HSE06 on r2SCAN geometries gives Fd-3m Si_(1−x)As_x with x = 0.781% (3.9×10²⁰ substitutional As atoms per cm³) (periodically repeated neutral dopants, lattice constants fixed at the undoped r2SCAN values, no SOC) (remark: not checked against measurements) a Fermi level above the conduction band edge of 0.160 eV.

HSE06 on r2SCAN geometries predicts that ZnO (P63mc) at a doping level of 2.6×10²¹ cm⁻³ (6.25% substitution of Zn by Sc) (periodically repeated neutral dopants, lattice constants fixed at the undoped r2SCAN values, no SOC) (remark: not checked against measurements) has a Fermi level above the conduction band edge (undoped host with as many electrons in rigid bands) of 1.760 eV and a density of states at the Fermi level (undoped host with as many electrons in rigid bands) of 3.1e+21 per eV per cm³.